When PtSrTeO$_{6}$ (P312) (at 600 K) is calculated with DFT (r2SCAN), the median heat-carrier speed in the most thermally conductive direction is 2.1 km/s and the median lifetime of the phonons responsible for heat conduction along the easiest heat-flow direction is 6.7 ps.